compound & system & functional & remark & result \\
\hline
gas-phase reaction InMe2(SiCl3) → InMe2 + SiCl3 & - & r2SCAN-D4//PBE0-D3(BJ) & not checked against measurements & bond dissociation energy at 298 K (as an enthalpy) 247.2 kJ/mol \\
Cl substituting for Sc at the Σ5 (310)[001] symmetric tilt grain boundary in L1_2-Al$_{3}$Sc & replacing scandium 1.1 Å from the grain-boundary plane, one solute atom for every 1.06 nm² & DFT (r2SCAN) & not checked against measurements & E$_{seg}$ relative to a substitutional site in bulk Al$_{3}$Sc (negative if bound) -1.96 eV \\